Within r²SCAN-D4//ωB97X-D3(BJ), the gas-phase abstraction Ti(N(CH3)2)2Cl2 + SiH3 → Ti(N(CH3)2)2Cl + SiH3Cl (remark: the same calculation in ωB97M-V missed its lab check on transition metals' reaction enthalpies) is found to have a reaction enthalpy at 298 K of 13.9 kJ/mol.
the gas-phase protolysis B(CH3)3 + CH3C(O)OH → B(CH3)2(OC(CH3)(O)) + CH4 was studied in CCSD(T)//ωB97X-D3(BJ), where its reaction enthalpy at 298 K equals -112.9 kJ/mol.
Within CCSD(T)//ωB97X-D3(BJ), the gas-phase proton-transfer reaction TiBr₄ + CH₃CH₂OH → Ti(CH₃CH₂O)Br₃ + HBr (remark: the same calculation in ωB97M-V missed its lab check on transition metals' reaction enthalpies) is found to have a reaction enthalpy at 298 K of -21.5 kJ/mol.
the gas-phase reaction CH3CH2NH2 → C2H4 + NH3 was studied in optB88-vdW//PBE0-D3(BJ), where its reaction enthalpy at 298 K equals 58.2 kJ/mol.
Within PBE0-D3(BJ)//ωB97X-D3(BJ), the insertion WBr₅(g) + SiCl₂(g) → W(SiBrCl₂)Br₄(g) (remark: the same calculation in ωB97M-V missed its lab check on transition metals' reaction enthalpies; strong spin-orbit coupling is left out; the bond is only partly broken in the product) is found to have a reaction enthalpy at 298 K of -173.2 kJ/mol.
Within PW6B95-D3(BJ)//ωB97X-D3(BJ), the gas-phase ligand exchange Sb(N(CH3)2)3 + Zn(C2H5)2 → Sb(N(CH3)2)2(C2H5) + Zn(N(CH3)2)(C2H5) (remark: not checked against measurements) is found to have a reaction enthalpy at 298 K of -6.0 kJ/mol.
Within CCSD(T)//ωB97X-D3(BJ), the gas-phase silylation MoCl4 + Si2Cl6 → Mo(SiCl3)Cl3 + SiCl4 (remark: not checked against measurements) is found to have a reaction enthalpy at 298 K of -25.0 kJ/mol.
the gas-phase proton-transfer reaction AlH(CH₃)₂ + H₂ → AlH₂(CH₃) + CH₄ was studied in r²SCAN-D4//ωB97X-D3(BJ), where its reaction enthalpy at 298 K equals -9.7 kJ/mol.
the gas-phase proton-transfer reaction Ga(C₂H₅)₃ + CH₃SH → Ga(C₂H₅)₂(CH₃S) + C₂H₆ was studied in r²SCAN-D4//ωB97X-D3(BJ), where its reaction enthalpy at 298 K equals -122.5 kJ/mol.
the gas-phase oxygen transfer Mo(EtCp)2 + N2O → MoO(EtCp)2 + N2 was studied in PBE0-D3(BJ)//ωB97X-D3(BJ) (remark: the same calculation in ωB97M-V missed its lab check on transition metals' reaction enthalpies), where its reaction enthalpy at 298 K equals -308.6 kJ/mol.
Within ωB97M-V//ωB97X-D3(BJ), the gas-phase abstraction Pt(CH3)3Cp + NH2 → Pt(CH2)(CH3)2Cp + NH3 (remark: this method missed its lab check on transition metals' reaction enthalpies) is found to have a reaction enthalpy at 298 K of -29.3 kJ/mol, a Gibbs energy of reaction at 100 °C and 1 bar of -31.4 kJ/mol, a Gibbs energy of reaction at 200 °C and 1 bar of -32.4 kJ/mol, a Gibbs energy of reaction at 300 °C and 1 bar of -33.5 kJ/mol and a Gibbs energy of reaction at 400 °C and 1 bar of -34.6 kJ/mol.
the gas-phase abstraction Nb(CH3)3Cl2 + OH → Nb(CH2)(CH3)2Cl2 + H2O was studied in CCSD(T)//ωB97X-D3(BJ) (remark: the same calculation in ωB97M-V missed its lab check on transition metals' reaction enthalpies; a species has a lower, rearranged form), where its reaction enthalpy at 298 K equals -88.3 kJ/mol.